DFT results

[r2SCAN+rVV10] Na7Cu2Ag2TlAs4 [P1], V_Ag⁰ center: change in net magnetic moment per vacancy = 0.98 μ_B
[r²SCAN] KB3CN2 [Amm2], V_N⁰ center (remark: unsure): change in net magnetic moment per vacancy = 0.00 μ_B